r2SCAN+rVV10 gives antipolar orthorhombic (Pbca) Hf0.5Zr0.5O2 (clamped to the polar phase's (011) plane at -2% biaxial strain, in its own lowest orientation, one quasi-random Hf16Zr16O64 cell) an average Bader charge of Hf of 2.73 e, an average Bader charge of Zr of 2.69 e and an average Bader charge of O of -1.35 e. ωB97M-V/SMD//B3LYP-D4 predicts that the aqueous cleavage of the In-O bond of In(OH)2(H2O)-OSn(OH)3 (a cluster model of an oxide of In, Ga, Zn or Sn, such as IGZO or ITO) by F⁻ (3 further explicit waters, etchant at 1 mol/L, a path on which the metal first binds the new group) (remark: this method missed its lab check; includes the metal's uptake of water; the metal may hold too few waters; forms with a further bridge, which can be much lower, were left out) has a G_rel of the 1st TS (forming In–F bond, 25 °C, zero at separated reactants) of -63.0 kJ/mol and a free energy at 25 °C of the intermediate with the bond unbroken and a new non-aqua ligand on the metal centre, relative to the isolated reactants of -105.5 kJ/mol. harmonic transition-state theory on r2SCAN+rVV10//rev-vdW-DF2 gives Ni(PF3)4* → Ni(PF3)3* + PF3* on Ni/Si-terminated NiSi(111) with 13.0 Si/nm² preadsorbed (1.54 nm² cell) (remark: the same calculation in rev-vdW-DF2 missed its lab check on clean surfaces' barriers; the surface itself rearranges; the search may have missed a lower arrangement of the layer) a log10 of the fraction of gas-phase collisions with the surface that lead to reaction at 300 °C of -6.5. r2SCAN meta-GGA gives an O atom (bonded to 4 In; 2.59 Å from the defect) at an O vacancy holding two H (charge 0; as two H on metals; the missing O was bonded to 3 In and 1 Zn; nearest metals In at 2.1 Å, In at 2.1 Å, Zn at 2.3 Å, In at 2.5 Å and Zn at 2.9 Å) in amorphous phase of In-Ga-Zn-O with 3:1:1 cation stoichiometry (remark: not checked against measurements; a learned potential made the glass; with the core hole its sign may differ) an initial-state contribution to the O 1s binding energy shift from the average over O atoms in the defect-free film of 0.60 eV and a change in the atom's initial-state O 1s binding energy on introducing the defect of 0.31 eV. PBEsol on HSE06 geometries predicts that La at the Hf position in monoclinic hafnia (charge +2, spin 3/2, about C1 symmetry, nucleus: Hf with 7 O at 2.00 to 2.31 Å, 7.45 Å from the atom with the most spin) (remark: a lower, rearranged state exists; the isotropic part lacks core polarization) has a Hf-177 isotropic HFCC of -5.22 MHz and a ¹⁷⁷Hf dipolar HFC A_dip (A∥ = A_iso + 2A_dip) of 0.46 MHz. HSE06 hybrid DFT gives Au at the Ga position in beta-gallium(III) oxide (charge -1, spin 1/2, on the Ga site with 6 O at a mean 2.00 Å, about C1 symmetry, nucleus: O with 2 Ga at 1.81 to 1.91 Å and 1 Au at 2.15 Å, 2.15 Å from the atom with the most spin) an isotropic hyperfine parameter a for ¹⁷O of -66.5 MHz, a ¹⁷O anisotropic hfi parameter (A∥ − a)/2 of -21.4 MHz, a ¹⁷O quadrupole coupling constant of 5.38 MHz, an asymmetry parameter of the electric-field-gradient (EFG) tensor of 0.35, a spin-up minus spin-down electron count in the atom's Voronoi cell of 0.125 electrons and a N_s↑ − N_s↓ in the atom's PAW sphere of 0.008 electrons. r2SCAN ΔSCF on r2SCAN+rVV10 geometries gives a surface W atom (bonded to 10 W, and to 3 C of the adsorbate; level with the adsorbate-free surface's top heavy atom) beside intact adsorbed ZrCp(NMe2)3 on uncovered (110) face of tungsten (coverage 0.88 per nm²) (remark: its lab check passed, but had no case like this; partly dissociated, with a bond stretched by over 18%) a W 4f7/2 binding energy (referenced to the Fermi level, calibrated to one measured line) of 31.07 eV, an E_B(W 4f7/2) − E_B(substrate W 4f7/2) of -0.32 eV, a W 4f7/2 core-level shift excluding final-state screening, relative to the same line of the substrate of -0.28 eV and a W 4f7/2 core-level shift from the substrate line (final-state part only) of -0.04 eV. r2SCAN+rVV10 predicts that a Si dangling bond (backed by two C and one O) near the interface of SiO2 on 3C-SiC(001) (0.8 Å into the 3C-SiC from interface 1, total charge 0, reaction: Si• + H2O → Si-OH + H) (remark: one path at one site in one model; the bonds that change differ from those named; a higher saddle may be missing; more than one step, with one saddle converged; not checked against measurements) has a transition-state energy, E_TS, with the bare neutral dangling bond and H2O in the gas phase as the energy zero of 1.78 eV. LAK ΔSCF on r2SCAN geometries predicts that a Ga atom (neighbours O at 1.81, 1.82 and 1.86 Å; H at 1.67 Å; nearest metal Zn at 2.85 Å; 1.67 Å from the defect) at an O vacancy holding one H (charge +1; as H on metal; the missing O was bonded to 2 Ga and 1 Zn; nearest metals Ga at 1.8 Å, Ga at 1.9 Å, Zn at 2.2 Å, Ga at 2.9 Å and Zn at 3.4 Å) in amorphous phase of In-Ga-Zn-O with 1:3:2 cation stoichiometry (remark: not checked against measurements; a learned potential made the glass; without the cell's charged background, about 0.2 eV higher per unit of positive charge) has a Ga 2p chemical shift in binding energy, referenced to the average of all Ga sites in the defect-free film of 0.58 eV. HSE06 on r2SCAN+rVV10 geometries gives Sr and Sn co-doped wurtzite GaN (12.5% and 12.5% of cation sites, respectively) (stress-free, one quasi-random Ga36Sr6Sn6N48 cell, lowest unconstrained path found for polarization reversal in 48 formula units) a theoretical band gap E_g (at the transition state) of 1.4 eV. harmonic transition-state theory on RPBE//rev-vdW-DF2 gives the reaction SiH4* → SiH3* + H* on Ru/Si-terminated CsCl-type RuSi(110) precovered with 13.4 O per nm² (0.97 nm² cell) (remark: the layer has a lower arrangement that the search missed; the surface itself rearranges; counts from the reactant's rearranged layer; the top may be too high, as its layer is in a higher form than the reactant's; may include a further rebuilding of the surface; DFT didn't follow the whole path; an earlier saddle may be higher) a common logarithm of the reaction probability per surface collision from the gas phase at 300 °C, layer blocking not included of -13.6. ωB97M-V/SMD//B3LYP-D4 with 12 explicit outer waters predicts that [Cu(C2H3O2)3(H2O)2]- (solvent: water) (square pyramidal, doublet, ligand bound by 3 carboxyl O; ligand, in any protonation state: acetate) has a total IAO charge on the outer water molecules of -0.37 e. r2SCAN+rVV10 gives a free-standing (0001) film of 7 cation layers cut from wurtzite (P63mc) AlN (2×2 cell, with 3 × (OH⁻ added on the positive face and H⁺ added on the negative face), doped with 1 Lu for Al per 33 Å² cell, dopants in the middle layers) (remark: not checked against measurements) a layer-resolved mean bond-vector change on doping, cation layer 1 from the positive polar surface of 0.01 Å, a layer-resolved mean bond-vector change on doping, cation layer 2 from the positive polar surface of 0.03 Å, a layer-resolved mean bond-vector change on doping, cation layer 3 from the positive polar surface of 0.08 Å, a layer-resolved mean bond-vector change on doping, cation layer 4 from the positive polar surface of 0.12 Å, a layer-resolved mean bond-vector change on doping, cation layer 5 from the positive polar surface of 0.05 Å and a layer-resolved mean bond-vector change on doping, cation layer 6 from the positive polar surface of 0.01 Å. PBEsol on HSE06 geometries gives a W interstitial in hexagonal gallium(III) nitride (charge +2, spin 1, about Cs symmetry, nucleus: Ga with 4 N at 1.92 to 1.97 Å, 3.29 Å from the atom with the most spin, mean of 2 alike) (remark: the isotropic part lacks core polarization) an isotropic hf interaction constant a of ⁶⁹Ga of 22.2 MHz and an axial hyperfine coupling constant b of ⁶⁹Ga (with A∥ = a + 2b) of 1.10 MHz. PBEsol on rescaled RPBE geometries predicts that vacancy-trapped carbon in cobalt (Co) in P63/mmc (ferromagnetic, C next to 5 Co) (remark: not checked against measurements) has an E_b of interstitial C to the vacancy (no ZPE, E_b > 0 for attraction) of 0.36 eV and an E_b(C–vacancy) for interstitial C (positive = attractive, incl. RPBE ZPE) of 0.38 eV. a collision-limit estimate on CCSD(T)//PBE0-D3(BJ) gives the gas-phase reaction NbF5(AsH3) → NbF5 + AsH3 (remark: not checked against measurements) a log10 of the upper-bound first-order rate constant (s⁻¹) in the high-pressure limit at 200 °C of 12.6.